Calculated properties

[optB88-vdW] NbSn₂TiSe₈ (P3m1, #156), using the TiSn₂NbS₈ cell parameters: computed Eg = 0.0 eV
[PBEsol] AgPt₅ (Cmmm, #65): computed Eg = 0.0 eV
[sX-LDA] Al₅GaP₅As (P3m1, #156), (0001) in-plane biaxial strain of -1.2%: computed Eg = 1.5 eV
[MN15] boron monoselenide (R3m, #160): computed Eg = 4.2 eV
[HSE06] stannous fluoride (P4/nmm, #129): computed Eg = 4.0 eV
[HSE06] MgUSr₂O₆ (Fm-3m, #225): computed Eg = 4.2 eV
[HSE06+D3] ZrS₂I₂ (P-1, #2), (001) in-plane biaxial strain of +1.5%: computed Eg = 2.1 eV
[HSE06] Ga₄N₂AsSb (Pmm2, #25): computed Eg = 0.0 eV
[r²SCAN] Ga₅In₂Sb₇ (R3m, #160): computed Eg = 0.0 eV
[r2SCAN+D3(BJ)] PbCdCu₂SeS₃ (P1, #1): computed Eg = 0.0 eV
[HSE06] CoPtCuAl3 (Pmm2): computed Eg = 0.0 eV
[HSE06] RuHfGe (Pnma, #62), (100) in-plane biaxial strain of +1%: computed Eg = 0.0 eV
[HSE06] Ir3RuO8 (Immm), +2% uniaxial strain along [100]: computed Eg = 0.0 eV
[HSEsol] Ag₂Zn₅V (I4/mmm, #139), using the VAu₅Ag₂ cell parameters: computed Eg = 0.0 eV
[LDA] ZnPd₂CoSc₄ (R-3m, #166): computed Eg = 0.0 eV
[PBEsol] Pd₂CoMnGe₈ (I4mm, #107) (remark: not the ground state): computed Eg = 0.0 eV
[HSE06] indium oxide (C2/m, #12): computed Eg = 2.1 eV; vs experiment: In2O3 (Ia-3): band gap 2.7 eV (300 K, indirect)
[HSE06] Ir₂Ca₃Sr₂ (C2/m, #12): computed Eg = 0.0 eV
[HSE06] Ge₄S₃Te (C2/m, #12): computed Eg = 0.5 eV
[TASK] Lu2SSe2 (C2): computed Eg = 2.4 eV
[vdW-DF-C09] ZnHg₂Mg₂Te₅ (I-4m2, #119), (001) in-plane biaxial strain of +1%: computed Eg = 0.7 eV
[PBEsol] Au₂Pd₆V (C2/m, #12): computed Eg = 0.0 eV
[r2SCAN0] VSrSbO₆ (P1, #1): computed Eg = 4.3 eV
[LDA] SnLi₂Br₆ (P-31m, #162): computed Eg = 1.5 eV
[HSE06] Ga₅Sb₂AsTe₃ (Pmm2, #25): computed Eg = 0.5 eV
[HSE06] Na₂KAsO₄ (I222, #23), using the KAg₂AsO₄ cell parameters: computed Eg = 5.2 eV
[r2SCAN+rVV10] tantalum monoboride (Cmcm, #63), (001) in-plane biaxial strain of +1%: computed Eg = 0.0 eV; vs experiment: unstrained TaB (Cmcm): band gap 0 eV (a metal, no gap)
[HSE06] GaCo₃Mg₂ (R-3m, #166): computed Eg = 0.0 eV
[HSE06] YInS₂ (P2, #3), using the InBiS₂ cell parameters: computed Eg = 0.0 eV
[PBEsol] AgAu₂La₈ (C2/m, #12): computed Eg = 0.0 eV
[PBEsol] PtUSb (P6₃/mmc, #194): computed Eg = 0.0 eV
[HSE06] MnGeTe₄ (C2/m, #12): computed Eg = 0.0 eV